Simulation summary

1. Cs2TcOF5 (space group I4mm): r²SCAN shifted to the HSE06 gap calculated E_onset − Eg 0.13 eV, direct-transition absorption onset at α = 10 × 10⁴ cm⁻¹ 5.59 eV, direct optical absorption coefficient α at λ = 589 nm 0.00 per μm, photovoltaic efficiency limit of a 0.5 μm film from direct optical transitions 4.2 %
2. LaMg2MnN4 (space group Pmn2_1): r²SCAN site-resolved magnetic moment (Mn) 1.57 μB
3. Ca2N2Se (space group P-1): r²SCAN dNN(N–N) 1.25 angstrom, nearest-neighbour bond length d(Ca–N) 2.33 angstrom, nearest-neighbour bond length d(Ca–Se) 2.89 angstrom
4. Ti4CoGa3 (space group Pmm2): r²SCAN maximum integrated spin magnetization within an atomic sphere 1.05 μB
5. Y6C3TeS2 (space group C2/m): r²SCAN orbital-resolved DOS at EF for Y 4d (eV⁻¹ per Y atom) 0.021, orbital-resolved DOS at EF for C 2p (eV⁻¹ per C atom) 0.010, orbital-resolved DOS at EF for Te 5s (eV⁻¹ per Te atom) 0.00, orbital-resolved DOS at EF for Te 5p (eV⁻¹ per Te atom) 0.022, orbital-resolved DOS at EF for S 3p (eV⁻¹ per S atom) 0.004
6. VIr5 (space group Cmmm): r²SCAN elastic stiffness C44 262 GPa, elastic stiffness C55 279 GPa, elastic stiffness C66 265 GPa
7. LuFe6Sn6 (space group P6/mmm): r²SCAN main component Vzz of the EFG tensor at Lu -1.59 ×10²¹ V/m², lutetium electric field gradient (EFG) asymmetry parameter 0.00, Lu quadrupolar coupling constant CQ (absolute value) 134 MHz, frequency of the uppermost Lu NQR line 28.8 MHz, main component Vzz of the EFG tensor at Fe 3.32 ×10²¹ V/m², iron electric field gradient (EFG) asymmetry parameter 0.79
8. C2HO2Br3 (space group C2/c): r²SCAN+rVV10 4p-projected electron count per Br site in the occupied bands 4.9, occupied Br 4p band center relative to the valence band maximum -1.48 eV
9. Heusler LuPd2In: r²SCAN 5s-projected electron count per In site in the occupied bands 1.1, band center ε_5s − EF of occupied In states -6.17 eV, 5p-projected electron count per In site in the occupied bands 2.3, band center ε_5p − EF of occupied In states -2.88 eV
10. KSrScSi2O7 (space group P2_1/c): HSE06 calculated minimum direct band gap 6.75 eV, calculated band-gap energy (incl. SOC) 6.75 eV
11. HfFe6Ga6 (space group Immm): r²SCAN compression modulus 139 GPa
12. SnVF4 (space group C2/c): r²SCAN+U 5s-projected electron count per Sn site in the occupied bands 1.8, occupied Sn 5s band center relative to the valence band maximum -5.64 eV, 5p-projected electron count per Sn site in the occupied bands 0.7, occupied Sn 5p band center relative to the valence band maximum -6.77 eV, 3d-projected electron count per V site in the occupied bands 3.4, occupied V 3d band center relative to the valence band maximum -0.78 eV
13. ScNb2Al4 (space group I4/mmm): r²SCAN Im ε_inter at ħω = 3 eV 12, Im ε_inter at ħω = 5 eV 11
14. Ca2CuZn3Ge4 (space group P-4m2): r²SCAN wavelength of the reflectance dip 530 nm, reflectivity at the dip wavelength 44 %
15. half-Heusler ZrPtPb: r²SCAN elastic stiffness C11 203 GPa, elastic stiffness C12 99.6 GPa, elastic stiffness C44 63.9 GPa
16. CaZrTiIr2 (space group I-4m2): r²SCAN cell volume per atom 21 Å³ per atom
17. Cs2AgZn(SCN)5 (space group Pmn2_1): r²SCAN electron DOS effective mass 1.8 mₑ, effective density of states in the conduction band at 300 K 6.2e+19 cm^-3, E_CB2 − E_CB1 0.00 eV, hole effective mass 1.5 mₑ, density of states effective mass of holes 5.0 mₑ, valence-band effective DOS at 300 K 2.8e+20 cm^-3
18. BaSnGe3O9 (space group P-6c2): HSE06 calculated electronic band gap 4.9 eV
19. Na3Y2MnS6 (space group C2/m): r²SCAN site-resolved magnetic moment (Mn) 3.80 μB
20. TaRu5 (space group P-62m): r²SCAN CIELAB lightness L* 87, CIE a* 0.00, b* value 2, CIELAB chroma C* 2
21. La2Sc2CSb2 (space group I4/mmm): r²SCAN density of states at the Fermi level with spin-orbit coupling 0.63 per eV per atom
22. Ca2MnRh2 (space group Immm): r²SCAN maximum integrated spin magnetization within an atomic sphere 3.89 μB
23. Ca3Pt3Al (space group Cmcm): r²SCAN N(EF) 0.39 per eV per atom
24. TaNb (space group P2_1/m): r²SCAN Im ε_inter at ħω = 3 eV 18, Im ε_inter at ħω = 5 eV 21
25. BaAu2F8 (space group I-4): r²SCAN elastic stiffness C11 37.9 GPa, elastic stiffness C12 21.4 GPa, elastic stiffness C13 18.6 GPa, elastic stiffness C33 25.2 GPa, elastic stiffness C44 9.1 GPa, elastic stiffness C66 11.5 GPa
26. alpha-KGdW2O8: r²SCAN ΔHf -2.7 eV/atom
27. M'-EuTaO4: r²SCAN magnetic moment per atom 0.0 μ_B/atom
28. LiSrPd (space group P4/nmm): r²SCAN spectral reflectance R(λ) at 450 nm 46 %, spectral reflectance R(λ) at 550 nm 44 %, spectral reflectance R(λ) at 633 nm 51 %, spectral reflectance R(λ) at 650 nm 52 %
29. NpRu2 (space group Fd-3m): r²SCAN density of states at the Fermi level with spin-orbit coupling 1.11 per eV per atom
30. Ca2MgPoO6 (space group P2_1/c): r²SCAN shifted to the HSE06 gap static index of refraction (electronic only) 1.99, ε∞ 3.95, 589 nm refractive index 2.06, static electronic birefringence 0.014, birefringence at 589 nm 0.013, Abbe no. 17
31. ScHBr2 (space group P6_3/mmc): r²SCAN with spin–orbit coupling valence-band spin splitting 0.00 meV, valence-band spin-splitting constant 0.00 eV Å, spin splitting of the conduction band 0.00 meV, spin-splitting parameter α of the conduction band 0.00 eV Å
32. Mn3RuN (space group Pmmm), 99Ru Mössbauer spectroscopy: r²SCAN δ(Ru) relative to metallic Ru -0.10 mm/s, e²qQ for Ru 0.30 mm/s, main component Vzz of the EFG tensor at Ru 3.89 ×10²¹ V/m², ruthenium electric field gradient (EFG) asymmetry parameter 0.77